DFT results

[r2SCAN+rVV10] hexagonal NaReN2 (#194): atomic volume = 10 Å³/atom